Crystal, Space group, System, Theory, Result, measured
Li3MgAg6, P4mm, -, r2SCAN, mass density 6.99 g/cm³; energy relative to competing phases 23 meV per atom; cohesive energy of the solid 2.50 eV/atom; DOS at EF 0.29 per eV per atom, -
AuAsN2, I-42d, -, r2SCAN, mass density 9.59 g/cm³; energy relative to competing phases 832 meV per atom; cohesive energy of the solid 3.16 eV/atom, -
NaYSn2O6, P21/c, no spin, r2SCAN+U, mass density 4.76 g/cm³, -
dysprosium antimonide, Fm-3m, -, r2SCAN, mass density 7.98 g/cm³; DOS at EF 0.112 per eV per atom, -
tristrontium aluminate, R3, -, r2SCAN, mass density 4.05 g/cm³; energy relative to competing phases 23 meV per atom; cohesive energy of the solid 5.88 eV/atom, -
Sr7Mg16PdO24, Fmm2, -, PBE0, mass density 4.19 g/cm³; energy relative to competing phases 117 meV per atom, -
AgCd2AlTe4, I-4, -, r2SCAN+rVV10, mass density 5.58 g/cm³; energy relative to competing phases 5 meV per atom; cohesive energy of the solid 2.90 eV/atom, -
CrAl6, Cmcm, -, r2SCAN, mass density 3.23 g/cm³; energy relative to competing phases 80 meV per atom; cohesive energy of the solid 3.61 eV/atom; DOS at EF 0.40 per eV per atom, -
Zn2SnSiP4, I-4, -, r2SCAN+rVV10, mass density 4.06 g/cm³; energy relative to competing phases 8 meV per atom; cohesive energy of the solid 3.55 eV/atom, -
In7OsAs8S32, C2, -, r2SCAN, mass density 3.45 g/cm³; energy relative to competing phases 122 meV per atom; cohesive energy of the solid 3.22 eV/atom, -
β-Sr2GeN2, -, -, r2SCAN, mass density 4.87 g/cm³; energy relative to competing phases 7 meV per atom; cohesive energy of the solid 4.22 eV/atom; DOS at EF 0.05 per eV per atom, -
Zn4InGaO7, P63/mmc, -, r2SCAN, mass density 6.06 g/cm³; energy relative to competing phases 13 meV per atom; cohesive energy of the solid 4.15 eV/atom, -
BaZn2O3, Immm, -, r2SCAN, mass density 6.59 g/cm³; energy relative to competing phases 23 meV per atom; cohesive energy of the solid 4.28 eV/atom, -
Nb4AlC3, P63/mmc, -, r2SCAN, mass density 6.95 g/cm³; energy relative to competing phases 13 meV per atom; cohesive energy of the solid 7.16 eV/atom; DOS at EF 0.28 per eV per atom, density 7 g/cm³ (413 MAX phase)
M6C-type W3Fe3C, -, -, r2SCAN, mass density 13.92 g/cm³; energy relative to competing phases 91 meV per atom; cohesive energy of the solid 6.46 eV/atom; DOS at EF 0.70 per eV per atom, -
RuAl3, P42/mnm, -, r2SCAN+rVV10, mass density 4.40 g/cm³; energy relative to competing phases 93 meV per atom; cohesive energy of the solid 4.97 eV/atom, -
Ba2Ca2Zn, I4/mmm, -, r2SCAN+rVV10, mass density 3.26 g/cm³; energy relative to competing phases 24 meV per atom; cohesive energy of the solid 2.19 eV/atom; DOS at EF 0.83 per eV per atom, -
Ruddlesden–Popper Sr3Sn2O7, Cmc21, -, r2SCAN, mass density 5.96 g/cm³; energy relative to competing phases 0 meV per atom; cohesive energy of the solid 5.23 eV/atom, -
CsGaS2-mC16, -, -, r2SCAN+rVV10, mass density 3.67 g/cm³; energy relative to competing phases 26 meV per atom; cohesive energy of the solid 3.75 eV/atom, -
GaGe26Te27, Fm-3m, -, HSEsol, mass density 6.43 g/cm³; energy relative to competing phases 39 meV per atom, -
MgZn2P2, P-3m1, -, r2SCAN, mass density 4.17 g/cm³; energy relative to competing phases -28 meV per atom; cohesive energy of the solid 2.77 eV/atom, -
Sc15W16MoN48, P1, -, r2SCANh, mass density 7.90 g/cm³; energy relative to competing phases 73 meV per atom, -
SnNbO4, C2/c, -, r2SCAN, mass density 5.97 g/cm³; energy relative to competing phases 66 meV per atom; cohesive energy of the solid 5.85 eV/atom, -
VMnCoGa, F-43m, -, r2SCAN, mass density 7.93 g/cm³; energy relative to competing phases 121 meV per atom; cohesive energy of the solid 4.06 eV/atom; DOS at EF 0.44 per eV per atom, -